Within Tersoff (force field), wurtzite gallium(III) arsenide [P6₃mc] is found to have a transverse speed of sound in a polycrystal of 2.715 km/s and an elastic Debye temperature of 318.4 K. When GaAs (F-43m) is measured, the transverse speed of sound is 3.35 km/s (300 K). When GaAs (zincblende, F-43m) is measured, the Debye temperature is 355 K.
Within DFT (PBE), HfZr₂TiO₈ [Pm] ((010) plane strained biaxially by -1%) is found to have a calculated band gap of 3.03 eV.
Within GW (G0W0@PBE), ScAlGaN₃ [P3m1] is found to have a calculated smallest direct gap of 3.347 eV.
tripotassium hexafluorocobaltate [Fm-3m] ((001) plane strained biaxially by +4.5%) was studied in rSCAN, where its largest spin moment on one atom equals 3.239 μB.
Within DFT (r2SCAN), a sheet of NbS2 (+1.5% biaxial strain in its plane) is found to have a work function of 6.23 eV.
Within GW (G0W0@LDA), zinc-blende CdS [F-43m] is found to have a calculated band gap of 2.08 eV. In experiments on it, the band gap is 2.4 eV (zincblende, 300 K, direct).
HfO2 [P42/nmc] was studied in DFT (r2SCAN), where its hole mass (harmonic mean over directions) equals 1.159 m_e.
potassium hexabromoselenate(IV) [Fm-3m] (under uniaxial strain of +1% in the [110] direction, other dimensions fixed) was studied in DFT (r2SCAN) (remark: doubtful), where its electron effective mass equals 0.37 m_e.
Ti₃InN₄ [Pm-3m] was studied in DFT (PBE), where its volume equals 10.6 Å³/atom.
germanium carbide [P6₃/mmc] was studied in r2SCAN+rVV10, where its volume equals 16.2 Å³/atom.
Within DFT (PBE), Ti2AlC MAX phase [P63/mmc] (at 6 GPa) is found to have a density of states within about 0.2 eV of the Fermi level of 0.345 states/eV per atom.
6H-SiC [P63mc] (+0.5% biaxial strain in the (0001) plane) was studied in DFT (PBE), where its lattice constant a equals 3.110 Å, its lattice constant c equals 15.17 Å, its density equals 3.143 g/cm³, its mean distance to the nearest neighbour equals 1.900 Å, its shortest distance from Si to its first shell of neighbours equals 1.899 Å and its longest distance from Si to its first shell of neighbours equals 1.905 Å. In experiments on unstrained SiC (6H, P63mc), the density is 3.217 g/cm³ (X-ray). In experiments on unstrained SiC (hexagonal, P63mc), a = 3.081, c = 15.1 Å (long-period hexagonal polytype, not 2H wurtzite).
BaMnSb₂ [I4/mmm] (pressure: 8 GPa) was studied in DFT (r2SCAN), where its magnetic moment equals 0.00 μB/atom.
Within DFT (PBE), LiAgO [F-43m] is found to have a density of 5.491 g/cm³, a mean distance to the nearest neighbour of 2.342 Å, a lattice constant a of 5.409 Å and a shortest distance from Ag to another atom of 2.342 Å.
Within DFT (PBEsol), Ge4SSeTe2 [Pm] (remark: doubtful) is found to have an electron effective mass of 0.34 m_e.
Within DFT (PBEsol), CoPt₂Ni₃ [Cm] (+2.4% biaxial (100) strain at constant perpendicular cell length) is found to have a mean distance to the nearest neighbour of 2.558 Å, a shortest distance from Pt to its first shell of neighbours of 2.556 Å and a longest distance from Pt to its first shell of neighbours of 2.739 Å.